First-principles data

1. O vacancy with added H and Cl near the interface of SiO2 on Si(001) (model 2), Si side of interface 1, d = 0.8 Å: DFT-HSE06 (remark: one site in one model; not checked against measurements) E_b (>0 bound, free-atom H and Cl reference), q = 0 conserved 4.50 eV, binding energy (positive if bound) relative to a free H atom and a free Cl atom (Fermi level at the VBM of Si) 4.50 eV, binding energy (positive if bound) relative to a free H atom and a free Cl atom (Fermi level at mid-gap of Si) 4.50 eV, binding energy (positive if bound) relative to a free H atom and a free Cl atom (Fermi level at the CBM of Si) 4.50 eV